Calculated properties

Crystal & Space group & Theory & Result \\
\hline
Ba$_3$Al$_2$Si$_2$H$_4$ & R$\bar{3}$m, No. 166 & r2SCAN+rVV10 & calculated band gap 0.33 eV \\
Na3Al3(PO4)4 & P21/c & DFT (r2SCAN) & net magnetic moment 0.00 μB/atom \\
zinc oxide & P6$_3$mc, No. 186 & r2SCAN, with faces that a learned potential relaxed and DFT didn't & formation energy of a 5 nm particle, from slabs that a learned potential relaxed and DFT didn't -1.468 eV per atom \\
Ba6Lu2W3O18 & R-3m & DFT (r2SCAN) & density 7.91 g/cm³; energy above competing phases -29 meV/atom; cohesive energy 6.45 eV/atom \\
CrBrCl2 & C2/m & r2SCAN+rVV10 & density 3.57 g/cm³; energy above competing phases 1 meV/atom; cohesive energy 3.38 eV/atom \\
AlAs region 0.6 µm thick with a doping level of 1 × 10¹⁵ cm⁻³ & - & VASP (mBJ) & breakdown voltage 32.5 V; electrons' ionisation threshold 3.51 eV \\
NaLuO$_2$ & P6$_3$mc, No. 186 & DFT (r2SCAN) & volume 13.3 Å³/atom \\
Ba$_2$Ca(O$_2$)$_3$ & Immm, No. 71 & r2SCAN+rVV10 & volume 14.8 Å³/atom \\